Task: estimate the DFT-r2SCAN result for the (110) surface of VW3Cr4 (space group P4/mmm) (4.2 Å thick film).
Answer: surface formation energy 3.38 J/m2

Q: What does r²SCAN+rVV10 give for the (11-20) surface of CoCu3In6 (space group P3m1) (4.5 Å film) (remark: doubtful: it includes the strain energy of another functional's geometry)?
A: The surface formation energy is 0.99 J/m2.

Task: estimate the PET-OMat-S (machine-learned potential) result for the (110) surface of MnFe3Ni (space group I4mm) (5.9 Å thick film).
Answer: surface formation energy 2.28 J/m2

Task: estimate the PET-OMat-S (machine-learned potential) result for the (110) surface of Zr3Fe (space group P4/mmm) (9.0 Å thick film).
Answer: surface formation energy 1.37 J/m2

Task: estimate the DFT-r2SCAN result for the (001) surface of NaCl-type YSb (18.4 Å thick film).
Answer: surface formation energy 0.59 J/m2

Task: estimate the DFT-r2SCAN result for the (001) surface of MoRh2 (space group Pnma) (16.4 Å thick film).
Answer: surface formation energy 2.96 J/m2

Q: What does MACE-MPA-0 (machine-learned potential) give for the (110) surface of MnAl (space group Pm-3m) (6.2 Å thick film)?
A: The surface formation energy is 1.72 J/m2.

Task: estimate the DFT-HSE06 result for the (001) surface of VNi3 (space group Pmmn) (8.7 Å film) (remark: doubtful: it includes the strain energy of another functional's geometry).
Answer: surface formation energy 2.42 J/m2

Task: estimate the DFT-PBEsol result for the (110) surface of Ti4NiZn (space group P4/mmm) (4.2 Å film).
Answer: surface formation energy 2.03 J/m2

Task: estimate the DFT-r2SCAN result for the (110) surface of HfTiCu (space group P4/nmm) (6.5 Å thick film).
Answer: surface formation energy 2.12 J/m2

Q: What does HISS give for the (11-20) surface of Zr3N2 (space group R3m) (6.4 Å thick film) (remark: doubtful: it includes the strain energy of another functional's geometry)?
A: The surface formation energy is 2.30 J/m2.

Q: What does MACE-MPA-0 (machine-learned potential) give for the (100) surface of HfGa2 (space group Cmmm) (7.9 Å thick film)?
A: The surface formation energy is 1.46 J/m2.

Task: estimate the r²SCAN+D3(BJ)-ATM result for the (010) surface of CuIn2Se3Cl (space group Cm) (6.1 Å thick film) (remark: doubtful: it includes the strain energy of another functional's geometry).
Answer: surface formation energy 0.57 J/m2

Q: What does PET-OMAD-S (machine-learned potential) give for the (001) surface of CaIrGaAl (space group C2/m) (7.1 Å thick film)?
A: The surface formation energy is 1.00 J/m2.

Task: estimate the DFT-r2SCAN result for the (100) surface of YCuSb2 (space group P4/nmm) (6.4 Å film).
Answer: surface formation energy 0.92 J/m2

Q: What does PET-OMat-S (machine-learned potential) give for the (101) surface of Ru2PtAl3 (space group P4/mmm) (8.6 Å thick film)?
A: The surface formation energy is 2.29 J/m2.

Q: What does DFT-HSE06 give for the (10-10) surface of ThPtAl (space group P-62m) (18.7 Å thick film) (remark: doubtful: it includes the strain energy of another functional's geometry)?
A: The surface formation energy is 1.62 J/m2.

Task: estimate the DFT-HSE06 result for the (100) surface of BaPdO3 (space group C2/m) (4.9 Å thick film).
Answer: surface formation energy 0.52 J/m2

Task: estimate the DFT-HSE06 result for the (101) surface of Ra2TeH2 (space group I4/mmm) (8.5 Å thick film).
Answer: surface formation energy 0.42 J/m2

Task: estimate the DFT-HSE06 result for the (010) surface of Au9Sn (space group C2/m) (6.2 Å thick film) (remark: doubtful: it includes the strain energy of another functional's geometry).
Answer: surface formation energy 0.87 J/m2

Q: What does DFT-HSE06 give for the (100) surface of Sr2ZnSb2 (space group Cmc21) (4.6 Å thick film)?
A: The surface formation energy is 0.60 J/m2.

Task: estimate the DFT-HSE06 result for the (010) surface of BaAsF (space group C2/m) (6.7 Å film) (remark: doubtful: it includes the strain energy of another functional's geometry).
Answer: surface formation energy 0.23 J/m2

Task: estimate the PET-OMat-S (machine-learned potential) result for the (110) surface of TiPtCuAl (space group F-43m) (10.8 Å film).
Answer: surface formation energy 1.60 J/m2

Task: estimate the SevenNet-0 (machine-learned potential) result for the (100) surface of LaCoNiAs2 (space group I-4m2) (4.1 Å thick film).
Answer: surface formation energy 0.80 J/m2